First-principles data

Rh3Ir (Cmmm, #65); r2SCAN meta-GGA; atomic volume 13.8 Å³/atom
Nb3MoO8 (Cm); r2SCAN+U; atomic volume 13.9 Å³/atom